First-principles data

compound; case; functional; remark; E_m of the Ar–vacancy complex on Ru sites, ∥ [2-1-10] [eV]; E_m of the Ar–vacancy complex on Ru sites, ∥ [01-10] [eV]
Ar diffusion along the coincidence interface of Ru(0001) with Ti-terminated TiN(111); matched at 16:13 surface cells, rotated by 13.9°, TiN strained by 0.3% and 0.3%; RPBE; "the same calculation in r2SCAN missed its lab check; an idealized interface"; 3.04; 3.04